Simulation summary

compound  case  functional  remark  result
the reaction ScI3* → ScI2* + I* on Al/Sc-terminated Al3Sc(111) precovered with 10.3 H per nm²  1.16 nm² cell  r2SCAN+rVV10//rev-vdW-DF2  the same calculation in rev-vdW-DF2 missed its lab check on clean surfaces' barriers; the barrier may be too high, as the path starts above the reactants' lowest state; the saddle has no imaginary mode on a rigid slab  forward barrier Ea,fwd, referenced to the adsorbed reactant 0.89 eV; ETS relative to the gas-phase reactant -1.99 eV; ΔEa,app (covered − clean), with gas-phase reference states 0.97 eV
CH₃CHCH₂* → CH₃CCH₂* + H* on Hf/N-terminated HfN(100)  -  RPBE//rev-vdW-DF2  -  forward barrier Ea,fwd, referenced to the adsorbed reactant 1.10 eV; ETS relative to the gas-phase reactant 0.86 eV
the reaction Mo((CH3)3CN)2(N(CH3)2)2* → Mo((CH3)3CN)2(CH3NCH2)(N(CH3)2)* + H* on Mo(110) precovered with 14.3 Si per nm²  1.75 nm² cell  rev-vdW-DF2  this method missed its lab check on clean surfaces' barriers; an adsorbed state may be short-lived  forward barrier Ea,fwd, referenced to the adsorbed reactant 1.70 eV
surface step H₂* → 2 H* over Al-terminated Al₃Ta(110) carrying 10.0 C per nm²  periodic surface cell of 1.4 square nanometres  RPBE//rev-vdW-DF2  the surface itself rearranges; the layer rearranges into a lower form than its reference; counts from the reactant's rearranged layer; may include a further rebuilding of the surface; a lower path may have been missed  forward barrier Ea,fwd, referenced to the adsorbed reactant 0.47 eV
reaction chd* → cyclo[CH2CHCHCHCHCH]* + H* on Ir(111) precovered with 1.9 (EtCp) per nm²  1.61 nm² cell, chd: 1,3-cyclohexadiene  optB88-vdW//rev-vdW-DF2  the same calculation in rev-vdW-DF2 missed its lab check on clean surfaces' barriers  forward barrier Ea,fwd, referenced to the adsorbed reactant 0.59 eV
elementary step CHCHCC* → C₂H₂* + C2* on CoSi₂(110) with mixed Co/Si termination  -  r2SCAN+rVV10//rev-vdW-DF2  the same calculation in rev-vdW-DF2 missed its lab check  forward barrier Ea,fwd, referenced to the adsorbed reactant 1.07 eV
decomposition of adsorbed SiH₂F to adsorbed SiH₂ and adsorbed F on silicon-terminated HfSi(210) (indexed with b < c < a)  -  r2SCAN+rVV10//rev-vdW-DF2  the same calculation in rev-vdW-DF2 missed its lab check  forward barrier Ea,fwd, referenced to the adsorbed reactant 0.43 eV
reaction Ru(PhEt)(chd)* → Ru(cyclo[C(CH2CH2)CHCHCHCHCH])(chd)* + H* on Ru(10-15) precovered with 1.2 PhEt per nm²  1.69 nm² cell, PhEt: ethylbenzene, chd: 1,3-cyclohexadiene  r2SCAN+rVV10//rev-vdW-DF2  the same calculation in rev-vdW-DF2 missed its lab check on clean surfaces' barriers; an adsorbate's ring lies on the surface, and has nearly left its metal  forward barrier Ea,fwd, referenced to the adsorbed reactant 0.97 eV